crystal	space group	system	method	QP gap E_g (G0W0/r2SCAN, with spin-orbit interaction) [eV]	exchange splitting of the conduction band edge from G0W0 on top of r2SCAN including spin-orbit coupling [eV]	spin-orbit-corrected offset of the lowest empty d level above E_C in single-shot GW starting from r2SCAN [eV]
CrAsO4	I4_1md, no. 109	start: r²SCAN	spin-polarised G0W0@r²SCAN (with PBE+U's spin-orbit coupling added)	1.47	0.00	1.44
perovskite KVF3	Pm-3m, no. 221	start: r²SCAN	spin-polarised G0W0@r²SCAN (with PBE+U's spin-orbit coupling added)	4.82	0.00	2.03